Computed values

kononovite (NaMgSO4F) | hybrid DFT (HSE06) | theoretical widest gap near the Fermi level: 7.958 eV | theoretical gap between filled and empty levels: 7.958 eV
MgZnGa4Se6Te2 (C2) | DFT (PBEsol) | volume: 25.9 Å³ per atom
Y3ScIn4, (110) film, about 10 Å thick, with Al for the outermost In | DFT (PBEsol) | density of states within about 0.2 eV of the Fermi level: 0.728 states/eV per atom
Sr3Ir2Ga4(010) surface (No. 12), 6.7 Å film | PET-OMat-S (machine-learned potential) | surface energy: 0.77 J/m²
Ta3V2CN4 (No. 187), neutral v_N (next to 6 Ta), 40-atom cell | PBEsol+DMFT | largest lasting moment of a d shell in the paramagnet: 0.218 μB | largest instantaneous moment of a d shell: 1.733 μB
Zr4MoIn3 (No. 123) | DFT (r2SCAN) | lattice constant a: 3.381 Å | lattice constant c: 14.99 Å
Mg2Fe3P (No. 166), neutral V_Fe, 24-atom cell, from the pure elements | hybrid DFT (HSE06) (remark: not the ground state; doubtful: it includes the strain energy of another functional's geometry) | defect formation energy: 0.39 eV
CaFe2C2 (Fddd) | DFT (PBEsol) | density of states within about 0.4 eV of the Fermi level: 0.364 states/eV per atom